Computed values

When FrCuH$_{4}$ (C2/m) is calculated with hybrid DFT (HSE06), the computed band gap is 2.72 eV. We ran DFT (r2SCAN) on BaAuGa$_{2}$ (Cmcm) and found that its interband ε2 (3 eV) is 12 and its interband ε2 (5 eV) is 4.7. We ran DFT (r2SCAN) on RbAtF$_{2}$ (R-3m) and found that its hole mass (in the ab plane) is 1.6 m_e and its hole mass (along c) is 31 m_e. When K$_{2}$S$_{2}$O$_{6}$ (P321) is calculated with DFT (r2SCAN), the hole mass (along c) is 1.0 m_e.